Crystal & Case & Method & Ionization potential (IP) [eV] \\
\hline
silicon & (001) face, film thickness: 4.1 Å, termination: H & DFT (PBE) & 5.67 \\